First-principles data

C6H12AgN2O8 [P-1], biaxially strained by -1.2% in the (001) plane; r²SCAN+D3(BJ); volume 9.0 Å³/atom